First-principles data

* 4H-SiC (P63mc), interstitial Co, 4H polytype, charge +1, spin 1, about C3v symmetry, nucleus: Co with 6 C at 2.12 to 2.29 Å and 6 Si at 2.12 to 2.53 Å, part of the defect and with the most spin: PBEsol on HSE06 geometries (remark: transition-metal guests' couplings missed their lab check; the orbital term is left out, and may be large) one-third of the trace of the ⁵⁹Co hyperfine tensor -112 MHz, axial part (A_∥ − A_iso)/2 of the ⁵⁹Co hyperfine coupling -2.01 MHz
* baddeleyite-type HfO2, Co-for-Hf substitution, charge -1, spin 2, about C1 symmetry, nucleus: Co with 5 O at 1.92 to 2.26 Å, part of the defect and with the most spin: PBEsol on HSE06 geometries (remark: transition-metal guests' couplings missed their lab check; the orbital term is left out, and may be large) one-third of the trace of the ⁵⁹Co hyperfine tensor -126 MHz, axial part (A_∥ − A_iso)/2 of the ⁵⁹Co hyperfine coupling 35.6 MHz